First-principles data

* YGa₃N₄ (Pm, no. 6), on the lattice of InGa3N4: GGA-PBE lowest zone-center optical phonon frequency (negative if imaginary) 104.3 cm⁻¹, mean electronic dielectric constant ε∞ 6.542, zero-frequency electronic refractive index (directional average) 2.558
* Sc₂BiAlO₆ (P6̄m2, no. 187): GGA-PBEsol lowest zone-center optical phonon frequency (negative if imaginary) -245.8 cm⁻¹
* HfSiO₄ (Cmmm, no. 65): DFT-LDA lowest zone-center optical phonon frequency (negative if imaginary) 137.6 cm⁻¹, mean electronic dielectric constant ε∞ 4.303, zero-frequency electronic refractive index (directional average) 2.074 [experiment: HfSiO4 (phase not stated): electronic permittivity = 3.8]
* rutile SnO₂ (P4₂/mnm, no. 136), -2% biaxial strain in the (110) plane: rigid-ion Morse (force field) lowest zone-center optical phonon frequency (negative if imaginary) 153.5 cm⁻¹
* GeS (P6₃mc, no. 186): DFT-LDA lowest zone-center optical phonon frequency (negative if imaginary) 59.90 cm⁻¹
* Y₃InO (Pm3̄m, no. 221): MACE-MPA-0 (machine-learned potential) lowest zone-center optical phonon frequency (negative if imaginary) 113.1 cm⁻¹
* HfZr₂TiO₈ (I4̄2m, no. 121), -3% biaxial strain in the (110) plane, other dimensions held: GGA-PBEsol lowest zone-center optical phonon frequency (negative if imaginary) 95.13 cm⁻¹
* YAlO₃ (R3̄c, no. 167), +0.75% biaxial strain in the (0001) plane: SevenNet-0+D3(BJ) (machine-learned potential) lowest zone-center optical phonon frequency (negative if imaginary) -29.23 cm⁻¹